DFT results

Ruddlesden-Popper Sr2TiO4 with 1 La_Sr + 1 Sc_Ti in a supercell of 4 formula units, lowest arrangement found, stress-free, space group P1, the ideal Ruddlesden-Popper cell's axes a ≤ b by DFT (PBEsol) (remark: the same calculation in PBEsol on the r2SCAN+rVV10 structure missed its lab check) -> optical permittivity along a 4.92, optical permittivity along b 4.95, optical permittivity along c 4.74
the gas-phase dissociative electron attachment e⁻ + SiHF2Br → SiHFBr + F⁻ by ωB97M-V//ωB97X-D3(BJ) (remark: not checked against measurements) -> thermochemical threshold energy at 0 K 3.44 eV
a shorted capacitor of wurtzite GaN (0001) between CoAl(110) electrodes, 8 cation planes thick, CsCl-type CoAl strained to fit the film, abrupt single-domain model, at the interface that the polarization points away from by r2SCAN+rVV10 (remark: not checked against measurements) -> areal density of contacts from the film's Ga to the electrode's Co 6.8 per nm², shortest length of contacts from the film's Ga to the electrode's Co 2.70 Å, mean length of contacts from the film's Ga to the electrode's Co 2.71 Å
gaseous SeMe2, name: dimethylselenium by B2GP-PLYP-D3(BJ)//ωB97X-D3(BJ) (remark: not checked against measurements) -> adiabatic ionization energy 8.21 eV
3C-gallium phosphide, interstitial Al (Al_i) by HSE06 hybrid DFT (remark: a lower state may be missing; a charge may not be stable; a further charge may be stable; this method missed its lab check) -> lowest stable charge -1 e
Mo-Al compound Mo3Al (Pm-3n), exchange of a host Mo atom with a neighboring Mo vacancy, 3.03 Å jump with fractional vector -0.25, 0.5, -0.25 by RPBE + a wind-force scattering model (remark: the same calculation in r2SCAN missed its lab check; its sign is often wrong in transition metals) -> electron-wind coefficient K, the wind's effective charge times the resistivity (negative if pushed along the electron flow) (current along the jump) -199 μΩ cm
Si nitride Si-N scission by H3PO4 (Si(NH2)2F-NHSiH3 cluster, aqueous phase), 3 further explicit waters, etchant at 1 mol/L, associative path by DLPNO-CCSD(T)/CBS//B3LYP-D4 plus ωB97M-V/SMD solvation (remark: this method missed its lab check) -> Gibbs energy of the third intermediate relative to the separated reactants (adduct, 25 °C) -43.8 kJ/mol, Gibbs energy of the fourth transition state relative to the separated reactants (3 H transfers, 25 °C) -34.1 kJ/mol, Gibbs energy of the fourth intermediate relative to the separated reactants (adduct, 25 °C) -86.8 kJ/mol, Gibbs energy of the fifth transition state relative to the separated reactants (Si-N breaks, 25 °C) -60.6 kJ/mol, Gibbs energy of the product complex relative to the separated reactants (25 °C) -85.8 kJ/mol
gaseous SiF3(OCH2CF3), name: trifluoro(2,2,2-trifluoroethoxy)silane by binary-encounter-Bethe (BEB) theory on Hartree-Fock orbitals with an ωB97M-V threshold (remark: not checked against measurements) -> total electron-impact ionization cross section at 200 eV 11.0 Å², total electron-impact ionization cross section at 500 eV 7.33 Å², total electron-impact ionization cross section at 1000 eV 4.69 Å²
t-phase ZrO2 (P42/nmc) with 6.25% Gd (cation-site basis) and 1.56% compensating O vacancies (O-site basis), clamped to the polar phase's (111) plane at +3% biaxial strain, in its own lowest orientation, one quasi-random Zr30Gd2O63 cell by DFT-LDA (remark: not checked against measurements; the tetragonal cell is distorted, and is tetragonal only on average) -> shortest edge of the pseudocubic cell 5.106 Å, middle edge of the pseudocubic cell 5.113 Å, longest edge of the pseudocubic cell 5.207 Å
a-Al2O3 (7.2 OH/nm²), reaction O-H* + Ru(EtCp)2 → O-Ru(EtCp)* + EtCpH (Ru(EtCp)2 = bis(ethylcyclopentadienyl)ruthenium), 1.11 nm² cell by optB88-vdW//r2SCAN+rVV10 (remark: not checked against measurements; one patch of a glass that a learned potential made; the slab has a lower form) -> reaction energy (from the separated reactants to the adsorbed products) 0.00 eV, reaction energy (from the separated reactants to the separated products) 1.25 eV, desorption energy of the gaseous product 1.24 eV
reaction C2H5(a) → CH3CH(a) + H(a) on RhSi(011) in the MnP structure with Si termination (axes b < a < c) by rev-vdW-DF2 (remark: not checked against measurements) -> reaction energy (each species adsorbed separately) 0.71 eV
amorphous Ga-Zn-O with Ga:Zn = 1:5, Ga atom (neighbours O at 1.79, 1.84 and 1.85 Å; nearest metal Zn at 2.94 Å; 1.78 Å from the defect) with the most spin in its sphere at an O vacancy (charge +1; the missing O was bonded to 1 Ga and 2 Zn; nearest metals Ga at 1.8 Å, Zn at 1.9 Å, Zn at 2.0 Å, Zn at 3.2 Å and Ga at 3.2 Å) by LAK on r2SCAN geometries (remark: not checked against measurements; a learned potential made the glass; the isotropic part lacks core polarization; this form is never the stable one in HSE06) -> isotropic ⁶⁹Ga hyperfine coupling 513 MHz, principal ⁶⁹Ga hyperfine value (smallest in size) 467 MHz, principal ⁶⁹Ga hyperfine value (middle in size) 468 MHz, principal ⁶⁹Ga hyperfine value (largest in size) 603 MHz
rock-salt GaN co-doped with 2.08 at.% Li and 4.17 at.% Zr (cation basis), stress-free, one quasi-random Ga45Zr2LiN48 cell by r2SCAN+rVV10 (remark: this method missed its lab check) -> energy relative to the wurtzite phase 771.3 meV per formula unit
a free-standing (0001) film of 6 cation layers cut from wurtzite (P63mc) AlN, 2×2 cell, with 2 × (Cl⁻ added on the positive face and H⁺ added on the negative face) per 33 Å² cell by r2SCAN+rVV10 (remark: not checked against measurements) -> mean cation Bader charge in cation layer 1 (counted from the polarization's positive face) 2.41 e, mean cation Bader charge in cation layer 2 (counted from the polarization's positive face) 2.42 e, mean cation Bader charge in cation layer 3 (counted from the polarization's positive face) 2.42 e, mean cation Bader charge in cation layer 4 (counted from the polarization's positive face) 2.42 e, mean cation Bader charge in cation layer 5 (counted from the polarization's positive face) 2.42 e, mean cation Bader charge in cation layer 6 (counted from the polarization's positive face) 2.42 e
bare Cu(111), reaction Si2Cl6 → Si2Cl5* + Cl*, 0.88 nm² cell, gas at 10 Pa by transition-state theory on optB88-vdW//r2SCAN+rVV10 (remark: r2SCAN+rVV10 missed its lab check on sticking probabilities; a lower, reacted state exists) -> log10 of the rate constant of the reaction from the adsorbed state in s⁻¹ (250 °C) 5.1
scandium trialuminide (Pm-3m), substitutional Hf impurity at the Sc site (Hf_Sc) by RPBE + defect scattering theory (remark: not checked against measurements) -> residual resistivity in the dilute limit 1.28 μΩ cm per at.%
Si2ON2 (Cmc21), interstitial Ni, in the growth that favours it most, with chemical potentials relative to the elements of -0.02 eV for Ni by r2SCAN with HSE06 band edges (remark: a lower state may be missing; not checked against measurements) -> formation energy with Fermi level at valence band top (charge +1) -0.10 eV, formation energy with Fermi level at valence band top (charge 0) 3.67 eV, formation energy with Fermi level at valence band top (charge -1) 8.54 eV, formation energy with Fermi level at valence band top (charge -2) 13.66 eV, formation energy with Fermi level in mid gap 3.21 eV
CCCHCC on the Al/Rh-terminated (110) surface of RhAl by rev-vdW-DF2 -> shortest bond from adsorbate C to surface Al 1.92 Å, shortest bond from adsorbate C to surface Rh 2.13 Å, longest C-C bond length within the adsorbate 1.42 Å, C-H bond length within the adsorbate 1.09 Å
gas-phase dissociative electron attachment e⁻ + TeMe(NHMe) → Te(NHMe) + CH3⁻ by CCSD(T)//ωB97X-D3(BJ) (remark: not checked against measurements) -> thermochemical threshold energy at 0 K 2.09 eV
Ge (Fd-3m) doped with 0.781 at.% substitutional Si (3.4×10²⁰ cm⁻³), periodic array of neutral dopants, at the undoped r2SCAN lattice, no spin-orbit coupling, conduction band edge taken at L by TASK on r2SCAN geometries (remark: not checked against measurements; other states lie between the host-like edges) -> calculated gap between the doped cell's filled and empty bands (at the sampled k-points) 0.726 eV
antiperovskite PbLa3C, r2SCAN structure by HSE06 + Boltzmann transport with a constant relaxation time (remark: the same calculation in r2SCAN missed its lab check on Hall coefficients for a constant mean free path) -> ordinary weak-field Hall coefficient at 295 K (negative if electron-like) -7.25 ×10⁻¹⁰ m³/C
a-In–Ga–Zn–O with cation ratio In:Ga:Zn = 1:3:6, Zn atom (bonded to 5 O; 3.78 Å from the defect) at an O vacancy holding two H (charge +2; as one H on metal and a hydroxyl; the missing O was bonded to 1 In, 1 Ga and 2 Zn; nearest metals Ga at 1.9 Å, Zn at 2.0 Å, Zn at 2.2 Å, In at 3.1 Å and Ga at 3.5 Å) by LAK on r2SCAN geometries (remark: such values missed their lab check; a learned potential made the glass) -> quadrupole coupling C_Q of ⁶⁷Zn 9.4 MHz
porous OSG (SiCOH) with CH3/Si = 2/3 (Si27C18O45H54 cell), reaction Si-CH3 + H2 → Si-H + CH4 of one molecule with one Si-CH3 bond, at one 1.84 Å bond picked as typical, with the attacked Si bonded to 3 O and 1 C, and the leaving C to 3 H and 1 Si at angles of 111°, 111° and 111° to the bond by PBE0-D3(BJ) on r2SCAN+rVV10 geometries (remark: barely checked against measurements; the glass is a bond-switching model; other bonds change too; probably about 0.2 eV too low, to judge by coupled cluster on molecules) -> transition-state energy (relative to the free gas and the empty glass) 3.03 eV, activation barrier (from the molecule's lowest state beside the bond) 3.13 eV
β-Si3N4 (P63/m), P on Si's site, charge -1, atom: N with 2 Si at 1.74 Å and 1 P at 1.77 Å, 1.7 Å from the defect by r2SCAN ΔSCF (remark: such values missed their lab check) -> core-level N 1s binding-energy shift (relative to the same site in the perfect crystal) -0.52 eV, core-level N 1s binding-energy shift (relative to the mean over N's sites in the perfect crystal) -0.42 eV, initial-state part of the N 1s shift (relative to the same site in the perfect crystal) -0.22 eV, final-state (screening) part of the N 1s shift (relative to the same site in the perfect crystal) -0.30 eV
O3 adsorbed on Rh(211) by optB88-vdW//rev-vdW-DF2 (remark: the same calculation in rev-vdW-DF2 missed its lab check; some starts fell apart, so it may be short-lived) -> adsorption energy (negative if bound) -3.12 eV, formation energy (against H2O(g) and H2(g)) 5.39 eV
reaction Mo(N(CH3)2)4* → Mo(CH3NCH2)(N(CH3)2)3* + H* on Mo(110) by RPBE//rev-vdW-DF2 (remark: this method puts whole depositions too far uphill) -> reaction energy (each species adsorbed separately) -1.12 eV
the gas-phase dissociation SnH2(PH3)⁺ → SnH(PH3)⁺ + H by ωB97M-V//ωB97X-D3(BJ) (remark: not checked against measurements) -> dissociation energy at 0 K 1.60 eV
a regular Si-O bond near the interface of HfO2/SiO2 on Si0.75Ge0.25(001) strained to Si, 0.5 Å into the amorphous SiO2 from interface 1, the upper (001) face of Si0.75Ge0.25 against SiO2, total charge 0, reaction: Si-O + NH3 → Si-NH2 + H-O by r2SCAN+rVV10 (remark: one path at one site in one model; not checked against measurements) -> energy of the initial state relative to the neutral site alone and NH3 in the gas -2.13 eV, energy of the transition state relative to the neutral site alone and NH3 in the gas 0.98 eV
gas-phase dissociation Me-amd → CH3NCCH3 + NMe, parent molecule: the neutral radical of the N,N'-dimethylacetamidinato ligand by B2GP-PLYP-D3(BJ)//ωB97X-D3(BJ) (remark: not checked against measurements) -> bond dissociation energy at 0 K 3.26 eV
Ge(111)-H surface, reaction SnH4(g) + H* → SnH3* + H2(g) (exchange with a surface group; the two bonds swap partners) at a surface Ge atom, 1.25 nm² cell by HSE06-D3(BJ)//r2SCAN+rVV10 with a CCSD(T) cluster correction (remark: not checked against measurements) -> adsorption energy before reaction (negative if bound) -0.25 eV
SiBr3N(CH3)2 adsorbed on Si-terminated tetragonal WSi2(112) by detailed balance with unit sticking on rev-vdW-DF2 (remark: this method missed its lab check on binding energies) -> log10 of the desorption rate constant in s⁻¹ (200 °C) 8.6, log10 of the desorption rate constant in s⁻¹ (300 °C) 10.4, log10 of the desorption rate constant in s⁻¹ (400 °C) 11.6
amorphous-phase InGaZnO4, O atom (bonded to 2 In, 1 Ga and 1 Zn at 1.98 to 2.25 Å), defect-free, quenched sample 4 by HSE06 on r2SCAN geometries (remark: such values missed their lab check; a learned potential made the glass; the sign means little, as η is near 1) -> quadrupole coupling C_Q of ¹⁷O -0.89 MHz